Task: estimate the HISS+SOC result for La4GaPS2 (space group P2/m) (fixed Y4GaPS2 cell).
Answer: density of states N(E) averaged over approximately E_F ± 0.2 eV 0.247 states/eV per atom

Q: What does PBEsol+D3(BJ) give for AuInS2 (space group P-4m2)?
A: The calculated electronic band gap is 0.00 eV.

Q: What does MS0 give for Sc2GeTe (space group R3m)?
A: The density of states N(E) averaged over approximately E_F ± 0.2 eV is 0.206 states/eV per atom and the mean magnitude of the group velocity on the Fermi surface is 4.285 10⁵ m/s.

Task: estimate the mBEEF result for Ti3C2N (space group P-3m1) (+0.8% uniaxial strain along [1-100]).
Answer: density of states N(E) averaged over approximately E_F ± 0.2 eV 0.218 states/eV per atom

Task: estimate the DFT-PBEsol result for GaAlO3 (space group Cm) (remark: doubtful: it relaxed to a cell whose proportions differ from the given one's by over 8%).
Answer: elastic-constant Debye temperature T_D 547.9 K

Task: estimate the SevenNet-l3i5 (machine-learned potential) result for TiNiC (space group P-62m).
Answer: V/N 10.0 A^3/atom

Q: What does DFT (r2SCAN) give for Heusler TaCo2Al (ε_[110] = -0.75%, uniaxial)?
A: The lowest optical-branch frequency at the BZ center (negative for an imaginary mode) is 203.1 cm⁻¹.

Q: What does MVS give for ScNbO4 (space group Pnc2) (remark: doubtful)?
A: The hole effective mass (harmonic mean over directions) is 3.050 mₑ.